Calculated properties

Calculations on slip by 1/6[11-2] on (111) in Ru in Fm-3m (under 2% compressive biaxial strain in the plane) with r2SCAN meta-GGA yield a slip vector magnitude of 1.515 Å.